Within r2SCAN meta-GGA, the 180° domain wall on (010) in polar orthorhombic (Pca21) ZrO₂ (with the tetragonal pattern reversed and the polar layers in register, which is locally Pbca, strained across the polar axis by +3% along a and 0% along b) (remark: not checked against measurements) is found to have a domain wall energy per unit area of 41.8 mJ/m², an Eb for whole-wall migration by one step, oxygen staying within its cation tetrahedron of 595.8 mJ/m² and a change in polarization across the wall, with oxygen staying in its cation tetrahedron of 86.1 μC/cm2. Within LDA on r²SCAN+rVV10 geometries, the 90° head-to-tail DW on (101) in o-Hf₀.₅Zr₀.₅O₂ (Pca2_1) (a twin that exchanges a and c, by the operation (c,-b,a), cations ordered in planes that alternate along b) (remark: not checked against measurements) is found to have a domain wall energy per unit area of 585.6 mJ/m² and an Eb for whole-wall migration by one step, oxygen staying within its cation tetrahedron of 88.9 mJ/m². the 180° domain wall on (010) in polar orthorhombic (Pca21) HfO2 (with the tetragonal pattern reversed and the polar layers in register, which is locally Pbca, strained across the polar axis by -1.5% along a and 0% along b) was studied in LDA on r²SCAN+rVV10 geometries (remark: not checked against measurements), where its domain wall energy per unit area equals -47.4 mJ/m² and its barrier for the whole wall to move one step with oxygen crossing the cation plane equals 255.6 mJ/m².